Calculated properties

[rev-vdW-DF2] the reaction IrF6(g) + 3 H2(g) → Ir(s) + 6 HF(g) (remark: this method missed its lab check, putting depositions too far uphill): electronic reaction energy = -5.99 eV, reaction free energy with each gas at 1 bar (200 °C) = -7.20 eV, reaction free energy with each gas at 1 bar (300 °C) = -7.52 eV, reaction free energy with each gas at 1 bar (400 °C) = -7.85 eV
[PBE0-D3(BJ)//ωB97X-D3(BJ)] gas-phase dissociation Si(vinyl)F2 → Si(vinyl)F + F (remark: not checked against measurements): bond dissociation energy at 0 K = 5.05 eV
[r2SCAN with a full core hole] amorphous InGaZnO4, O atom (neighbours Zn at 1.89 Å (which has 4 O), Zn at 2.03 Å (4 O), Zn at 2.04 Å (3 O), In at 2.45 Å (6 O); 2.59 Å from the defect) at an O vacancy (charge 0; the missing O was bonded to 1 In and 3 Zn; nearest metals Zn at 1.6 Å, Zn at 1.8 Å, In at 1.9 Å, Zn at 2.5 Å and Ga at 3.3 Å), broadened by 1 eV, energy scale aligned to the experimental peak of ZnO (remark: not checked against measurements; a learned potential made the glass): peak cross-section of the O K-edge absorption (1st of 2 peaks) = 1.02 Mb, peak cross-section of the O K-edge absorption (2nd of 2 peaks) = 0.75 Mb
[RPBE//rev-vdW-DF2] *BH2F → *BH2 + *F over Rh(211) (remark: only an estimate, as no saddle converged): activation barrier from the adsorbed reactant = 2.21 eV, energy of the transition state relative to the gas-phase reactant = 0.66 eV
[DD-PBE0 on HSE06 geometries] wurtzite ZnO in P6_3mc, vacancy–Si complex (V_Zn–Si_Zn), charge +2, spin 1, about Cs symmetry, nucleus: Zn with 4 O at 1.94 to 2.00 Å, 2.0 Å from the atom with the most spin, mean of 2 alike, the lower in isotropic coupling's size of 2 such (remark: the isotropic part lacks core polarization): isotropic ⁶⁷Zn hyperfine coupling a = -9.70 MHz, axial ⁶⁷Zn hyperfine coupling b (A∥ = a + 2b) = -0.97 MHz
[RPBE//r2SCAN+rVV10] initially bare diamond(100), with symmetric dimers (2×1), after adsorbing 7.9 O per nm², 1.01 nm² cell (remark: a rebuilt layer, which a real surface needn't reach; r2SCAN+rVV10 missed its lab check on level shifts; r2SCAN+rVV10's magnetism here may be an artefact): shift of the vacuum level from the unmodified surface (against the potential deep in the slab) = 1.13 eV
[GGA-PBEsol] clean Si(001)-(2×1) surface, band of the Ge-H stretch of GeH bonded to three Si (one mode per cell) at the reacting site after the step AsH3(g) → AsH2* + H* (at neighbouring atoms of two dimers in one row (bare Si and bare Ge)), 2.4 nm² surface cell (remark: the product may have lower forms): harmonic wavenumber = 2024 cm-1
[transition-state theory on RPBE//r2SCAN+rVV10] H/Si(001)-(2×1), H-covered everywhere but the reaction site, reaction SiHCl3(g) → SiCl3* + H* (dissociative adsorption) at the two atoms of one dimer (bare Ge and bare Ge), 2.36 nm² supercell (remark: r2SCAN+rVV10 missed its lab check on barriers): log10 of the rate of crossing the barrier in s⁻¹ (from the gas at 1 Torr, per free site, 400 °C) = -6.0, log10 of the rate of crossing the barrier in s⁻¹ (from the gas at 1 Torr, per free site, 600 °C) = -4.3, log10 of the rate of crossing the barrier in s⁻¹ (from the gas at 1 Torr, per free site, 800 °C) = -3.2, log10 of the rate of crossing the barrier in s⁻¹ (from the gas at 1 Torr, per free site, 1000 °C) = -2.4
[r²SCAN] nitrogen substituting for oxygen in amorphous indium zinc oxide with In:Zn = 5:1, at an O position whose bonds measured 1.87 and 1.91 Å to Zn and 2.03 Å to In before the defect was introduced (remark: a learned potential made the glass; not checked against measurements, and a related check on crystals missed; one site in one model; in a larger cell the conduction band may take its electrons): transition level above valence band (+1/-1) = 1.10 eV
[RPBE//rev-vdW-DF2] the reaction NHN* → NH* + N* on Mo(111): activation barrier from the adsorbed reactant = 0.10 eV
[transition-state theory with Eckart tunneling on PW6B95-D3(BJ)//ωB97X-D3(BJ)] gas-phase ligand exchange between TaI5 and AlH3 to form TaHI4 and AlH2I (remark: not checked against measurements; in ωB97M-V at 300 °C it's limited by collisions, so only an upper bound; overstated, as the saddle lies below the reactants): log10 of the rate constant in cm³ molecule⁻¹ s⁻¹ (100 °C, high-pressure limit) = -9.4, log10 of the rate constant in cm³ molecule⁻¹ s⁻¹ (200 °C, high-pressure limit) = -9.3, log10 of the rate constant in cm³ molecule⁻¹ s⁻¹ (300 °C, high-pressure limit) = -9.3, log10 of the rate constant in cm³ molecule⁻¹ s⁻¹ (400 °C, high-pressure limit) = -9.3
[GGA-PBEsol] ZrO2:(Ba,W) in the polar Pca2₁ phase, on 6.25% and 6.25% of cation sites respectively, unstressed, one Zr28Ba2W2O64 special quasi-random structure, single-domain, long axis labelled 1, positive 3 along the polarization relative to the fluorite parent phase (remark: not checked against measurements; uncertain, as one strain is very soft; functionals disagree widely): piezoelectric constant d33 = -6.1 pm/V
[r²SCAN] amorphous In-Ga-Zn oxide (In:Ga:Zn = 2:1:1), O atom (bonded to 3 In and 1 Zn; to 2 In and 1 Zn without the defect; 3.43 Å from the defect) at an O vacancy holding one H (charge +1; as H on metal; the missing O was bonded to 1 Ga and 2 Zn; nearest metals Ga at 1.9 Å, Zn at 2.0 Å, Zn at 2.8 Å, Zn at 3.0 Å and Zn at 3.3 Å) (remark: not checked against measurements; a learned potential made the glass; without the cell's charged background, about 0.2 eV higher per unit of positive charge; with the core hole its sign may differ): initial-state O 1s binding-energy shift (relative to its element's mean in the defect-free film) = 0.14 eV, initial-state O 1s binding-energy shift (relative to the same atom without the defect) = 0.00 eV
[ωB97M-V//ωB97X-D3(BJ)] gaseous Sn(iPr)⁻, anion of: isopropyltin: ground-state spin multiplicity = 3
[r2SCAN+rVV10] amorphous SiO2 with 4.1 OH per nm², band of the wag of CH2 bonded to C and Si (mixed with the rock of CH3 bonded to C; one mode per cell) at the reacting site after the step O-H* + Si(nPr)(OMe)3 → O-Si(nPr)(OMe)2* + MeOH, 1.5 nm² cell (remark: not checked against measurements; one small patch, and a learned potential made the glass; the product may have lower forms): infrared intensity (per cell, field normal to the surface) = 27 km/mol
[HSE] β-Si3N4, O–Ge complex (O_i–Ge_Si), charge -1, spin 1/2, about C1 symmetry, nucleus: N with 3 Si at 1.74 to 1.75 Å, 2.54 Å from the atom with the most spin (remark: this charge is never the stable one): isotropic ¹⁴N hyperfine coupling a = 5.23 MHz, axial ¹⁴N hyperfine coupling b (A∥ = a + 2b) = 3.20 MHz, quadrupole coupling eQVzz/h of ¹⁴N = -2.40 MHz, field-gradient asymmetry η = 0.11, net spin on the atom (in its Voronoi cell) = 0.052 electrons, net s spin on the atom (in its PAW sphere) = 0.002 electrons
[r2SCAN+rVV10//rev-vdW-DF2] the reaction CH3C(CH)C(CH2)CH3* → CH3C(C)C(CH2)CH3* + H* on Ru/Si-terminated CsCl-type RuSi(110) (remark: the same calculation in rev-vdW-DF2 missed its lab check): activation barrier from the adsorbed reactant = 0.59 eV
[r2SCAN-D4//PBE0-D3(BJ)] gas-phase reaction GeEtCl3 → GeHCl3 + C2H4 (remark: not checked against measurements): activation enthalpy at 298 K (one step) = 345.8 kJ/mol
[r2SCAN+rVV10] hydroxylated anatase TiO2(001), with 4.7 terminal OH per nm², C atom (in C5H16NSi, which has no bond to the surface; bonded to 3 H and N; one of 2 alike) of reacted SiMe3(NMe2) (turned into C5H16NSi (with H from the slab, with no bond to the surface)), coverage 0.78 per nm² (remark: the real surface's full reconstruction is left out; other products may be lower): bond length C-H = 1.09 Å, bond length C-N = 1.49 Å, height above the adsorbate-free surface's top heavy atom = 2.1 Å
[HSE] ordered In0.75Al0.25As in P-43m, Ge-for-As substitution (Ge_As), chemically ordered alloy, elemental reservoirs (Δμ_i = 0 for all species) (remark: not converged with the cell's size; not checked against measurements): formation energy with Fermi level at valence band top (charge 0) = 1.95 eV
[GGA-PBEsol] Σ3 (55-4)/(-1-18) [1-10] asymmetric tilt GB in bcc Nb (remark: the same calculation in r2SCAN missed its lab check): grain boundary energy = 0.644 J/m²
[a collision-limit estimate on ωB97M(2)//PBE0-D3(BJ)] the gas-phase reaction GaEtCl2 → GaCl2 + Et (remark: not checked against measurements): log10 of an upper bound on the high-pressure rate constant in s⁻¹ (200 °C) = -14.1, log10 of an upper bound on the high-pressure rate constant in s⁻¹ (300 °C) = -8.2, log10 of an upper bound on the high-pressure rate constant in s⁻¹ (400 °C) = -4.1
[rev-vdW-DF2] AlN(10-10) with 1 ML NH2 atop surface Al and 1 ML H atop surface N (one per site), band of the antisymmetric deformation of CH3 bonded to N (12 modes per cell) at the reacting site after the step N-H* + Hf(NMe2)4 → N-Hf(NMe2)3* + HNMe2, 0.9 nm² surface cell (remark: not checked against measurements; the product may have lower forms): infrared intensity (per cell, field normal to the surface) = 12 km/mol
[transition-state theory on PBEsol with r2SCAN+rVV10's prefactor] a single Cu adatom on Cu(100) with a quarter monolayer of N (remark: not checked against measurements; the added element's arrangement is assumed): rate per path of hopping in the easiest direction (25 °C) = 0.15 s⁻¹, rate per path of hopping in the easiest direction (100 °C) = 77 s⁻¹, rate per path of hopping in the easiest direction (250 °C) = 93000 s⁻¹, rate per path of hopping in the easiest direction (400 °C) = 4.7e+06 s⁻¹
[r²SCAN] monoclinic ZrO2 in P2_1/c, Tc-for-Zr substitution (Tc_Zr), lowest formation energy configuration for each q (remark: not checked against measurements): transition level above valence band (+1/0) = 1.48 eV, pressure coefficient of the transition level's height above the valence band (+1/0) = 36 meV/GPa, pressure coefficient of the transition level's depth below the conduction band (+1/0) = -35 meV/GPa
[r²SCAN] amorphous indium-zinc oxide (1:2 In:Zn), O atom (bonded to 2 In and 1 Zn; 3.51 Å from the defect) at an O vacancy (charge +2; the missing O was bonded to 4 In; nearest metals In at 2.4 Å, In at 2.4 Å, In at 2.5 Å, In at 2.7 Å and Zn at 3.0 Å) (remark: such values missed their lab check; a learned potential made the glass; the structure isn't a minimum in HSE06): quadrupole coupling C_Q of ¹⁷O = 3.35 MHz, field-gradient asymmetry η = 0.20
[LAK on r2SCAN geometries] amorphous In-Ga-Zn-O (In:Ga:Zn = 1:4:1), Ga atom (neighbours O at 1.87, 1.88, 1.89, 1.99 and 2.12 Å; nearest metal Zn at 2.88 Å; 2.62 Å from the defect) at interstitial H (charge 0; as H on metal; nearest metals Zn at 2.0 Å, Ga at 2.1 Å, Ga at 2.6 Å, Ga at 2.9 Å and Ga at 3.2 Å) (remark: a learned potential made the glass; this form is never the stable one in HSE06): net s spin on the atom (in its PAW sphere) = -0.002 electrons, net p spin on the atom (in its PAW sphere) = -0.003 electrons, net d spin on the atom (in its PAW sphere) = -0.001 electrons
[r2SCAN+rVV10] bare NiSi(010), in the setting Pnma, whose b is the shortest axis, reaction Ru(tmm)(CO)3 → Ru(tmm)(CO)2* + CO* (Ru(tmm)(CO)3 = tricarbonyl(trimethylenemethane)ruthenium) at a full inhibitor layer of aniline (bound by aniline → C6H6N* + H*; 2.7 per nm²), less one molecule per cell,, 1.13 nm² cell (remark: other bonds change too; the slab has a lower form): Bader charge of the reacting Ru atom at the transition state = 0.44 e, Bader charge of the reacting C atom at the transition state = 0.19 e
[r2SCAN+rVV10] HfO2:(Sc,Ta) in the polar Pca2₁ phase, on 3.12% and 3.12% of cation sites respectively, zero pressure, one Hf30ScTaO64 SQS: volume per cation site = 33.01 Å³, mean polar displacement of the anions from their fluorite sites = 0.286 Å
[one-shot HSE06 on r2SCAN+rVV10 orbitals and geometries] freestanding HfO2 thin film with (111) surfaces and 5 cation layers derived from the cubic P-43m structure, 1 HF adsorbed on each surface per 44 Å² cell (remark: not checked against measurements; the film left that phase as it relaxed, and what it became depends on the search; the bare film was held to its symmetry): energy change from the bare film (per HF taken up, negative if favorable) = -2.396 eV
[HSE06 on r2SCAN geometries] amorphous In-Ga-Zn-O (In:Ga:Zn = 2:3:1), In atom (with a share of the trapped electrons; neighbours O at 2.13, 2.20, 2.21 and 2.32 Å; nearest metal Ga at 2.70 Å; 2.87 Å from the defect) at interstitial H (charge -1; as a hydroxyl; nearest metals Zn at 2.5 Å, Ga at 2.6 Å, In at 2.8 Å, In at 2.9 Å and In at 3.0 Å) (remark: such values missed their lab check, which had only other elements; a learned potential made the glass; metals trap two of the electrons, and in HSE06 such forms are almost never as stable as charge +1; includes a lasting rearrangement of the glass): quadrupole coupling C_Q of ¹¹⁵In = -247 MHz, field-gradient asymmetry η = 0.06
[transition-state theory on r2SCAN+rVV10] a-Al2O3 (7.2 OH/nm²), tetrakis(dimethylamido)hafnium adsorbed on a full inhibitor layer of (dimethylamino)trimethylsilane (bound by SiMe3(NMe2) + H* → SiC3H9* + C2H7N; 2.7 per nm²), less one molecule per cell,, surface cell area 1.11 nm² (remark: not checked against measurements; one patch of a glass that a learned potential made; the slab has a lower form; with estimated vibrations): Arrhenius activation energy of molecular desorption (250 °C) = 0.93 eV, log10 of the prefactor of molecular desorption in s⁻¹ (250 °C) = 19.1, log10 of the rate constant of molecular desorption in s⁻¹ (150 °C) = 8.0, log10 of the rate constant of molecular desorption in s⁻¹ (250 °C) = 10.1, log10 of the rate constant of molecular desorption in s⁻¹ (350 °C) = 11.5